First-principles data

With BEEF-vdW, we obtain for Ti4S5Te3 in P3m1, No. 156 a computed energy band gap of 0.00 eV.
With HISS, we obtain for FePtNi2 in F222, No. 22 a computed energy band gap of 0.00 eV.